Computed values

aqueous Ge–Si oxidation reaction between H2SO5 and the GeH(OH)2–SiH3 molecular cluster model of SiGe, 3 further explicit waters, etchant at 1 mol/L, its parts already together, multistep oxidation
functional: r2SCAN-D4/SMD//B3LYP-D4
remark: this method missed its lab check
G(reactant complex) − G(separated reactants) at 25 °C: -3.6 kJ mol⁻¹
free energy of TS1 with respect to the isolated reactants at 25 °C (Si–O formation with 2 H transfers): 59.0 kJ mol⁻¹
free energy of INT1 (bond still intact) relative to isolated reactants at 25 °C: 59.9 kJ mol⁻¹
relative Gibbs energy of TS2 (Ge-Si cleavage and H transfer, 25 °C, separated reactants = 0): 66.2 kJ mol⁻¹
ΔG(separated reactants → intermediate 2) at 25 °C (bond cleavage with no replacement): 15.5 kJ mol⁻¹
Gibbs energy of the third transition state relative to the separated reactants (Ge-O forms, O-O breaks and 3 H transfers, 25 °C): 27.1 kJ/mol

the aqueous cleavage of the Hf-O bond of Hf(OH)3-OY(OH)2(H2O) (a cluster model of doped or mixed HfO2) by F⁻, 3 further explicit waters, etchant at 1 mol/L, a path on which the metal first binds the new group
functional: PBE0-D3(BJ)/SMD//B3LYP-D4
remark: this method missed its lab check; includes the metal's uptake of water; the metal may hold too few waters; forms with a further bridge, which can be much lower, were left out
G(reactant complex) − G(separated reactants) at 25 °C: -65.9 kJ mol⁻¹
free energy of the Hf–F bond-forming transition state TS1 relative to the isolated reactants at 25 °C: -29.2 kJ mol⁻¹
ΔG of the intermediate vs. separated reactants (bond intact, new ligand other than H2O on the metal, 25 °C): -80.1 kJ mol⁻¹
Gibbs free energy of TS2 (Hf–O bond cleavage) relative to the separated reactants at 25 °C: -37.9 kJ mol⁻¹
Gibbs free energy of the product complex relative to the separated reactants at 25 °C: -66.4 kJ mol⁻¹